Simulation summary

With r²SCAN+rVV10, we obtain for the 180° domain wall on (010) in polar orthorhombic (Pca21) Hf0.875Ce0.125O2 (tetragonal component conserved, polar layers matched across the boundary, one sample of random alloy disorder on 216 sites) (remark: not checked against measurements) a domain-wall energy of 316 mJ/m² and a mean barrier for the wall to move one step, held flat (with oxygen staying in its cation tetrahedron) of 35 mJ/m².
Calculations on a Si atom (bonded to 4 Si at 2.35 to 2.38 Å; 1.7 Å into the Si from the Si/SiO2 interface at the channel's lower face) in a stack of HfO2/SiO2 on Si(001) (model 2) with HSE06 ΔSCF (remark: atoms' shifts narrowly missed their lab check; one small model of the interface; the frozen core made Si's shifts 12% too large in test molecules) yield an EB − ⟨EB⟩ for Si 2p (average taken inside the Si layer) of -0.15 eV.
With rev-vdW-DF2, we obtain for the reaction Rh(chd)* + O* → Rh* + cyclo[CH(O)CHCH2CH2CHCH]* on Rh(211) (chd: 1,3-cyclohexadiene) (remark: the barrier may be too low, as DFT didn't follow the whole path) a Rh–C distance in the transition state, breaking bond of 3.32 Å, a C-O bond length in the transition state (forming bond) of 2.09 Å, a ν‡ (magnitude of the imaginary frequency, fixed slab) of 339 1/cm, a Bader charge on the adsorbate in the transition state (net) of -0.46 e and a zero-point energy correction to the forward activation energy of -0.02 eV.
With CCSD(T)//ωB97X-D3(BJ), we obtain for the bimolecular oxidative-addition reaction between PtCl2(CO)2(g) and HCl(g) producing PtHCl3(CO)2(g) (remark: the same calculation in ωB97M-V missed its lab check on activation energies; its basis overbinds saddles with such heavy atoms, so the barrier is probably too low) an activation enthalpy at 298 K relative to the separated reactants on the singlet surface of 202.3 kJ/mol.
With r²SCAN+rVV10, we obtain for the reaction O-H* + GeMe4 → O-GeMe3* + CH4 (first ligand exchange) on α-cristobalite SiO2(101) with 4.9 single silanols per nm² (1.63 nm² cell) a post-reaction HOMO level of the slab relative to E_vac (any gaseous by-product removed) of -7.25 eV, a slab ε_LUMO referenced to the vacuum level (after the step, any evolved gas removed) of -1.25 eV and a change in outward dipole moment per cell from the pre-reaction to the post-reaction surface (any gaseous product removed) of 0.33 e Å.
Calculations on the reaction Hacac → acac* + H* (by O-H scission; Hacac = acetylacetone (enol)) on clean C54-TiSi2(001) surface (1.57 nm² of surface per supercell) with r²SCAN+rVV10 (remark: other bonds change too; the slab has a lower form) yield a dTS(O–H) of the bond cleaved in the reaction of 1.30 Å, a lower bound on the imaginary frequency along the reaction coordinate at the transition state of 1314 1/cm and a zero-point energy correction to the transition-state energy relative to the separated reactants of -0.17 eV.
Calculations on the cubic stacking band of 4 layers on (0001) in GaP [P6_3mc, No. 186] (two-interface total) with HSE06 on r²SCAN geometries (remark: not checked against measurements) yield a fault energy per unit area of -84.3 mJ/m².
With r2SCAN meta-GGA, we obtain for an O atom (bonded to 2 In and 2 Zn; 3.66 Å from the defect) at interstitial H (charge +1; as a hydroxyl; nearest metals Zn at 2.3 Å, Zn at 2.3 Å, Zn at 2.6 Å, Zn at 2.6 Å and In at 2.8 Å) in InGaZnO4 in the amorphous state (remark: such values missed their lab check; a learned potential made the glass) a ¹⁷O quadrupolar coupling constant C_Q of 2.12 MHz and an asymmetry parameter of the nuclear quadrupole interaction of 0.45.
With RPBE, we obtain for a lone Ta ad-atom directly on TiN(100), with no layer in between (remark: the same calculation in r2SCAN+rVV10 missed its lab check on barriers; the program warned about an electronic state) a hopping diffusion barrier E_hop along the lowest-barrier direction of 0.395 eV.
With scalar-relativistic MP2, we obtain for an isolated neutral Cl–Fe atom pair (lowest electronic state found, relative to the separated-atom limit) (remark: not checked against measurements) an interatomic potential energy U(r) at r = 1.1 Å of 36.53 eV, an interatomic potential energy U(r) at r = 1.2 Å of 22.92 eV, an interatomic potential energy U(r) at r = 1.3 Å of 13.35 eV, an interatomic potential energy U(r) at r = 1.4 Å of 6.917 eV and an interatomic potential energy U(r) at r = 1.5 Å of 2.901 eV.
With RPBE + Boltzmann transport, we obtain for D022-Ga3Ti [I4/mmm, No. 139] (remark: the same calculation in r2SCAN missed its lab check) an electron mean free path λ along a at 295 K, from the ρλ product and the phonon-limited resistivity of 10.8 nm, a λc at 295 K, electron mean free path from (ρλ)_c/ρph,c of 10.6 nm, a λe along a (current-weighted, T = 295 K) of 11.5 nm and a current-weighted electron mean free path along the c axis at 295 K of 11.0 nm.
Calculations on a free-standing (111) film of 3 cation layers cut from polar orthorhombic (Pca21) Hf0.5Zr0.5O2 (polar axis c, Hf and Zr in alternate planes, bare) with r²SCAN+rVV10 (remark: not checked against measurements) yield a bulk-normalized polar displacement at the slab center (component along the bulk polarization) of 72 %, a magnitude of the lateral cation–anion polar displacement at the film's mid-thickness of 0.214 Å and a relative cation–anion displacement at the centre of the film (positive for cations shifted towards the positive surface) of 0.053 Å.